Computed values

Crystal; Symmetry; Theory; Average DOS within approximately ±0.4 eV of the Fermi level [states/eV per atom]; Spin polarization P close to the Fermi level [%]; max. atomic spin moment ms [μB]
Ba₂VS₄; I4/mmm; r²SCAN; 0.417; 78.05; 1.158